DFT results

Crystal & Case & Functional & Remark & O 1s XPS binding energy shift vs. the mean over O atoms in the defect-free film [eV] \\
\hline
amorphous InGaZnO4 cooled from the melt at 270 K/ps & O atom (neighbours Ga at 1.80 Å (which has 4 O), In at 2.05 Å (5 O), In at 2.21 Å (5 O); 3.08 Å from the defect) at interstitial H (charge -1; as H on metal; nearest metals In at 1.8 Å, In at 2.8 Å, Zn at 3.1 Å, Ga at 3.1 Å and Zn at 3.3 Å) & LAK ΔSCF on r2SCAN geometries & not checked against measurements; a learned potential made the glass; usually not the lowest form at this charge; without the cell's charged background, about 0.2 eV higher per unit of positive charge & -0.28 \\